Calculated properties

crystal, space group, system, functional, "distance from the Ag atom to its nearest neighbour, Al (charge +1) [Å]"
Ga₇AlAs₈, "F4̄3m, #216", "interstitial Ag atom, an ordered alloy", r2SCAN, 2.59